Simulation summary

With transition-state theory on HSE06-D3(BJ)//r2SCAN+rVV10 with a ωB97M-V cluster correction, we obtain for the reaction Br* + H* → HBr(g) (recombinative desorption) at the two atoms of one dimer (Ge-Br and Ge-H) on Ge(001)-(2×1):H surface, apart from the reacting sites (2.56 nm² cell) (remark: r2SCAN+rVV10 missed its lab check on barriers; the products lie above the transition state; the saddle may be that of another motion) a log₁₀ of the first-order rate constant for barrier crossing at 300 °C, in s⁻¹ of -2.9, a log₁₀ of the first-order rate constant for barrier crossing at 400 °C, in s⁻¹ of -0.3 and a log₁₀ of the first-order rate constant for barrier crossing at 500 °C, in s⁻¹ of 1.6.
Calculations on the etch step (*N)2SiF2 + HF(g) + NH3(g) → (*N)SiF3 + *NH + NH3(g) (HF breaking the Si-N back bond, with NH3 as the proton's relay; once the site has reacted with 1 HF) on a-Si₃N₄ surface model with 4.3 NH₂ sites and 4.3 NH sites per nm² (at the Si that starts bonded to F at 1.59, F at 1.61, N at 1.73 and N at 1.75 Å, whose 1.75 Å bond breaks, 1.16 nm² cell) with transition-state theory on HSE06-D3(BJ)//r2SCAN+rVV10 (remark: r2SCAN+rVV10 missed its lab check on barriers; a lower path may exist; its edge-sharing tetrahedra may be unusually reactive; one patch of a glass that a learned potential made; one site of one small amorphous model; the surface is metastable, as it has a lower form) yield a base-10 logarithm of the first-order rate constant in s⁻¹ for reaction of the adsorbed reactant at 25 °C of -14.8, a base-10 logarithm of the first-order rate constant in s⁻¹ for reaction of the adsorbed reactant at 250 °C of -3.9 and a base-10 logarithm of the first-order rate constant in s⁻¹ for reaction of the adsorbed reactant at 600 °C of 1.8.
Calculations on the reaction O-AlMe2* + H2O + H2O → O-AlMe(OH)* + CH4 + H2O (co-reactant's ligand exchange; following O-H* + AlMe3 → O-AlMe2* + CH4; the grafted Al is bonded to one O and one OH of the surface) on low-cristobalite SiO₂(101) with 4.9 single silanol groups per square nanometre (1.63 nm² cell) with transition-state theory on r2SCAN+rVV10 (remark: this method missed its lab check on barriers; other bonds change too) yield a log₁₀ of the first-order rate constant for reaction from the adsorbed state, in s⁻¹, at 100 °C of 5.2, a log₁₀ of the first-order rate constant for reaction from the adsorbed state, in s⁻¹, at 200 °C of 6.8, a log₁₀ of the first-order rate constant for reaction from the adsorbed state, in s⁻¹, at 300 °C of 7.9 and a log₁₀ of the first-order rate constant for reaction from the adsorbed state, in s⁻¹, at 400 °C of 8.6.
Calculations on the reaction GaH(g) + H* → GaH2* (insertion in a surface bond) at a surface In atom on H-terminated InN(0001) (H on three top atoms in four, 1.30 nm² cell) with transition-state theory on HSE06-D3(BJ)//r2SCAN+rVV10 (remark: not checked against measurements) yield a log₁₀ of the first-order rate constant for reaction from the adsorbed state, in s⁻¹, at 400 °C of 4.7, a log₁₀ of the first-order rate constant for reaction from the adsorbed state, in s⁻¹, at 550 °C of 6.1 and a log₁₀ of the first-order rate constant for reaction from the adsorbed state, in s⁻¹, at 700 °C of 7.2.
With transition-state theory on HSE06-D3(BJ)//r2SCAN+rVV10, we obtain for the reaction O-MoF5* + H2O → O-MoF4(OH)* + HF (co-reactant's ligand exchange; following O-H* + MoF6 → O-MoF5* + HF; the grafted Mo is bonded to one O of the surface) on hydroxyl-covered α-Al₂O₃(0001) surface bearing 15.3 bridging OH groups nm⁻² (1.37 nm² cell) (remark: r2SCAN+rVV10 missed its lab check on barriers; the saddle may be that of another motion) a log₁₀ of the first-order rate constant for reaction from the adsorbed state, in s⁻¹, at 300 °C of 2.5 and a log₁₀ of the first-order rate constant for reaction from the adsorbed state, in s⁻¹, at 400 °C of 3.6.
With transition-state theory on r2SCAN+rVV10, we obtain for the reaction H* + H* → H2(g) (recombinative desorption) at an adatom and the nearest rest atom (N-H and Al-H) on H-covered AlN(0001)-2×2 with N adatoms (1.00 nm² cell) (remark: this method missed its lab check on barriers) a base-10 logarithm of the rate constant in s⁻¹ for crossing the activation barrier at 1100 °C of 2.8, a base-10 logarithm of the rate constant in s⁻¹ for crossing the activation barrier at 1350 °C of 4.5 and a base-10 logarithm of the rate constant in s⁻¹ for crossing the activation barrier at 1600 °C of 5.7.
Calculations on the reaction SiF4(g) → SiF3* + F* (dissociative adsorption) at the two atoms of one dimer (bare Si and bare Si) on Cl-terminated Si(001)-2×1 (except at the reaction site) (2.36 nm² cell) with transition-state theory on r2SCAN+rVV10 (remark: this method missed its lab check on barriers) yield a log10 of the first-order rate constant in s⁻¹ for barrier crossing from the adsorbed state at 800 °C of 9.4.
With transition-state theory on HSE06-D3(BJ)//r2SCAN+rVV10 with a ωB97M-V cluster correction, we obtain for the reaction H* + H* → H2(g) (recombinative desorption) at neighbouring atoms of two dimers in one row (Ge-H and Ge-H) on H-covered Ge(001)-(2×1) with one B atom as the other half of the first atom's dimer (no H on B, 2.56 nm² cell) (remark: r2SCAN+rVV10 missed its lab check on barriers) a log₁₀ of the first-order rate constant for barrier crossing at 300 °C, in s⁻¹ of -5.4, a log₁₀ of the first-order rate constant for barrier crossing at 400 °C, in s⁻¹ of -2.6 and a log₁₀ of the first-order rate constant for barrier crossing at 500 °C, in s⁻¹ of -0.6.